formula  symmetry  case  theory  remark  result
WOs₂Ni  P4/mmm  fixed WFe₂Ni cell  r2SCAN  -  electronic density of states near the Fermi level (within about 0.2 eV) 0.396 states/eV per atom; Fermi velocity averaged over the Fermi surface 6.914 10⁵ m/s; maximum local spin moment 0.000 μB
PtLi₇  Fm3̄m  +1% (001) biaxial strain  PBEsol  doubtful: the k-mesh, or the interpolation on it, may be too coarse  electronic density of states near the Fermi level (within about 0.2 eV) 0.352 states/eV per atom
Fe2MnPd  Fm-3m  at 10 GPa  r2SCAN  -  electronic density of states near the Fermi level (within about 0.2 eV) 0.757 states/eV per atom; Fermi velocity averaged over the Fermi surface 3.289 10⁵ m/s; spin polarization around the Fermi energy -67.62 %; maximum local spin moment 3.351 μB
YScAu₂Cd₂  P4/mmm  +3% (110) biaxial strain  HSE06  -  electronic density of states near the Fermi level (within about 0.2 eV) 0.324 states/eV per atom
YZrN₂  P4/mmm  -  r²SCAN+rVV10  -  electronic density of states near the Fermi level (within about 0.2 eV) 0.222 states/eV per atom; Fermi velocity averaged over the Fermi surface 9.042 10⁵ m/s
Cu₂CoSn  R3m  at p = 2.5 GPa  r2SCAN  -  electronic density of states near the Fermi level (within about 0.2 eV) 0.414 states/eV per atom; spin polarization around the Fermi energy -42.58 %; maximum local spin moment 1.850 μB
Gd₂C  R3̄m  -  PBEsol+SOC  -  electronic density of states near the Fermi level (within about 0.2 eV) 0.699 states/eV per atom; maximum local spin moment 6.937 μB; largest orbital moment magnitude on any atom 0.007 μB
Y₄Ag₂ZnGa  R3̄m  -  PBEsol  -  electronic density of states near the Fermi level (within about 0.2 eV) 0.925 states/eV per atom